First-principles data

crystal & system & theory & remark & reduction energy of the stoichiometric interface (relative to O$_{2}$ at 0 K, uncorrected) [eV per O removed] \\
\hline
RuAl(110)/Pca2_1-Hf$_{0.5}$Zr$_{0.5}$O$_{2}$(001)/RuAl(110) heterostructure under short-circuit boundary conditions & 8 cation planes thick, ordered alloy, CsCl-type RuAl strained to fit the film, abrupt single-domain model, polarization counted from cubic fluorite, with 1/2 O removed for each outermost cation at its top interface, polarized toward the top interface & PBEsol with a finer k-mesh on r2SCAN+rVV10 geometries & not checked against measurements; includes any change in the interface's reconstruction & 3.79 \\
Pca2_1 Hf$_{0.5}$Zr$_{0.5}$O$_{2}$(111) ferroelectric capacitor with Ir(111) electrodes under short-circuit boundary conditions & 6 cation planes thick, ordered alloy, fcc Ir strained to fit the film, abrupt single-domain model, polarization counted from cubic fluorite, with 1 O removed for each outermost cation at its top interface, polarized away from the top interface & PBEsol with a finer k-mesh on r2SCAN+rVV10 geometries & not checked against measurements; includes any change in the interface's reconstruction & 3.18 \\